rev-vdW-DF2 predicts that breakdown of Mo(CO)4 already adsorbed on molybdenum (321) into Mo(CO)3* and CO* has a r(Mo···C) of the scissile bond in the transition structure of 2.82 Å, an abs(ν_imag) at the TS, rigid slab of 70 cm⁻¹, a total net Bader charge of the adsorbed species in the TS geometry of -3.65 e and a zero-point vibrational energy correction to the forward reaction barrier of -0.03 eV.
rev-vdW-DF2 predicts that the reaction Mo(cyclo[CCHCHCHCH])(Cp)* → Mo(Cp)* + cyclo[CCHCHCHCH]* on Si-terminated Mo3Si(110) has a r(Mo···C) of the scissile bond in the transition structure of 3.33 Å, an abs(ν_imag) at the TS, rigid slab of 69 cm⁻¹, a total net Bader charge of the adsorbed species in the TS geometry of -0.56 e and a zero-point vibrational energy correction to the forward reaction barrier of -0.03 eV.
rev-vdW-DF2 predicts that the reaction Mo(N(CH3)2)2* → Mo(N(CH3)2)* + N(CH3)2* on Mo/N-terminated β-Mo2N(001) (remark: the saddle has no imaginary mode on a rigid slab; an earlier saddle may be higher) has a r(Mo···C) of the scissile bond in the transition structure of 2.96 Å, a total net Bader charge of the adsorbed species in the TS geometry of -0.65 e and a zero-point vibrational energy correction to the forward reaction barrier of -0.07 eV.
rev-vdW-DF2 gives the reaction MoH(Cp)* → MoH* + (Cp)* on Si-terminated hexagonal MoSi2(10-11) (remark: the saddle has no imaginary mode on a rigid slab) a r(Mo···C) of the scissile bond in the transition structure of 3.67 Å, a total net Bader charge of the adsorbed species in the TS geometry of -0.87 e and a zero-point vibrational energy correction to the forward reaction barrier of -0.06 eV.